Simulation summary

| Formula | System | Functional | Remark | Result |
|---|---|---|---|---|
| Mo(110) with half a monolayer of O adsorbed at three-fold hollows in a (2×1) pattern | C atom (in C4H10N; bonded to 3 H and C; C-C 1.52 Å) of reacted Hf(NEt2)4 (split into C12H30HfN3 (on O) and C4H10N (on Mo)), surface coverage 0.55 nm⁻² | RPBE ΔSCF on r2SCAN+rVV10 geometries | its lab check passed, but had no case like this; other products may be lower | binding energy of the C 1s photoemission line (zero at the Fermi level, calibrated using one measured line) 284.64 eV |
| bare Si(111), with adatoms and rest atoms (2×2) | C atom (bonded to 2 H, C and S) of intact adsorbed EtSH, coverage 0.65 per nm² | HSE06 ΔSCF on r2SCAN+rVV10 geometries | its lab check passed, but had no case like this; the real surface's full reconstruction is left out; at best metastable, as a reacted form is lower; less sure, as electrons probably drifted into a level that the hole pulls down | C 1s binding energy (referenced to the vacuum level of the adsorbate-free surface, calibrated to one measured line) 291.12 eV |
| pristine copper (111) substrate | C atom (bonded to 3 H and C; one of 2 alike) of intact adsorbed AlMe2(OiPr), surface coverage 0.67 nm⁻² | PBEsol ΔSCF on r2SCAN+rVV10 geometries | its lab check passed, but had no case like this | binding energy of the C 1s photoemission line (zero at the Fermi level, calibrated using one measured line) 284.27 eV |
| Ru(0001) with a quarter monolayer of atomic oxygen adsorbed at hcp hollows in a (2×2) arrangement | C atom (bonded to 2 H and 2 C) of intact adsorbed Si(nPr)(OMe)3, surface coverage 0.57 nm⁻² | r2SCAN ΔSCF on r2SCAN+rVV10 geometries | its lab check passed, but had no case like this | binding energy of the C 1s photoemission line (zero at the Fermi level, calibrated using one measured line) 284.63 eV |
| Si3N4(0001) (β phase, OH: 6.0 nm⁻², NH: 6.0 nm⁻²) | C atom (bonded to 3 H and In; one of 3 alike) of intact adsorbed InMe3, surface coverage 0.67 nm⁻² | PBEsol ΔSCF on r2SCAN+rVV10 geometries | its lab check passed, but had no case like this; the surface is metastable, as it has a lower form | C 1s binding energy (referenced to the vacuum level of the adsorbate-free surface, calibrated to one measured line) 288.84 eV |
| silanol-terminated SiO2 (α-cristobalite, (101) face) with 4.9 single ≡Si–OH sites per nm² | C atom (in CH5InN; bonded to 3 H and In) of the adsorbed product of the step O-InMe2* + NH3 → O-InMe(NH2)* + CH4 (earlier: InMe3 binds at O-H and loses Me as CH4), surface coverage 0.61 nm⁻² | HSE06 ΔSCF on r2SCAN+rVV10 geometries | its lab check passed, but had no case like this; the product may have lower forms | C 1s binding energy (referenced to the vacuum level of the adsorbate-free surface, calibrated to one measured line) 290.15 eV |
| hydroxylated (1-102)-oriented α-Al2O3 slab with 4.1 singly coordinated and 4.1 bridging OH groups per nm² | C atom (bonded to H and 2 C) of intact adsorbed acetylacetone (enol), surface coverage 0.82 nm⁻² | PBEsol ΔSCF on r2SCAN+rVV10 geometries | at best metastable, as a reacted form is lower | C 1s binding energy (referenced to the vacuum level of the adsorbate-free surface, calibrated to one measured line) 289.84 eV |
| Si0.5Ge0.5(100) with every Si–Ge dimer saturated by OH (on Si) and H (on Ge), adjacent dimers in a row oppositely oriented | C atom (in C5H13AlO; bonded to 3 H and C; one of 2 alike) of reacted AlMe2(OiPr) (turned into C5H14AlO2 (with OH from the slab, on Si)), surface coverage 0.82 nm⁻² | PBEsol ΔSCF on r2SCAN+rVV10 geometries | its lab check passed, but had no case like this; one random arrangement of the alloy; other products may be lower | C 1s binding energy (referenced to the vacuum level of the adsorbate-free surface, calibrated to one measured line) 288.89 eV |
| clean 4H-SiC(11-20) surface | C atom (in CH3; bonded to 3 H, and to C of the surface) of reacted InMe3 (split into CH3In (on C and Si), CH3 (on Si) and CH3 (on C)), surface coverage 0.93 nm⁻² | HSE06 ΔSCF on r2SCAN+rVV10 geometries | its lab check passed, but had no case like this; other products may be lower | C 1s binding energy (referenced to the vacuum level of the adsorbate-free surface, calibrated to one measured line) 289.95 eV; XPS chemical shift of C 1s from the substrate component 2.06 eV |
| chlorinated rutile TiO2(110), with 2.6 terminal Cl and 2.6 bridging Cl per nm² | C atom (bonded to H and 2 O) of intact adsorbed HCOOH, surface coverage 0.87 nm⁻² | PBEsol ΔSCF on r2SCAN+rVV10 geometries | its lab check passed, but had no case like this; less sure, as electrons probably drifted into a level that the hole pulls down | C 1s binding energy (referenced to the vacuum level of the adsorbate-free surface, calibrated to one measured line) 295.14 eV |
| HfO2(001) (monoclinic, fluorinated, bridging F: 7.6 nm⁻²) | C atom (bonded to O and 2 C) of intact adsorbed hexafluoroacetylacetone (enol), surface coverage 0.95 nm⁻² | PBEsol ΔSCF on r2SCAN+rVV10 geometries | its lab check passed, but had no case like this; one of several forms of this termination; the surface is metastable, as it has a lower form; at best metastable, as a reacted form is lower | C 1s binding energy (referenced to the vacuum level of the adsorbate-free surface, calibrated to one measured line) 292.27 eV |
| pristine (10-10)-oriented slab of wurtzite-phase ZnO | C atom (in CH3; bonded to 3 H, and to Zn of the surface) of the adsorbed product of the step AlMe2(OiPr) → AlMe(OiPr)* + Me*, surface coverage 0.75 nm⁻² | PBEsol ΔSCF on r2SCAN+rVV10 geometries | its lab check passed, but had no case like this; the product may have lower forms | C 1s binding energy (referenced to the vacuum level of the adsorbate-free surface, calibrated to one measured line) 288.00 eV |